First-principles data

compound & case & method & remark & ¹¹⁵In C_Q [MHz] & electric field gradient asymmetry parameter \\
\hline
a-InGaZnO$_4$ (low density, 4.75 g/cc) & In atom (bonded to 5 O; 3.50 Å from the defect) at interstitial H (charge -1; as H on metal; nearest metals In at 1.8 Å, Ga at 2.8 Å, In at 3.1 Å, In at 3.1 Å and Zn at 3.2 Å) & r²SCAN & such values missed their lab check, which had only other elements; a learned potential made the glass; usually not the lowest form at this charge & 258 & 0.31 \\